{"compound": "AlN", "space_group": "P63mc", "system": "ordered alloy with B on 1 of 4 Al sites, wurtzite structure, neutral Al3BN4 cell of symmetry P3m1, B fills whole (0001) planes, in tension along [0001], other stresses relaxed", "method": "r2SCAN meta-GGA", "d(Al–N) of the most stretched bond at tensile strain ε = 0% [Å]": 1.896, "d(Al–N) of the most stretched bond at tensile strain ε = 1% [Å]": 1.907, "d(Al–N) of the most stretched bond at tensile strain ε = 2.5% [Å]": 1.927, "d(Al–N) of the most stretched bond at tensile strain ε = 5% [Å]": 1.965, "d(Al–N) of the most stretched bond at tensile strain ε = 7.5% [Å]": 2.013, "d(Al–N) of the most stretched bond at tensile strain ε = 10% [Å]": 2.074}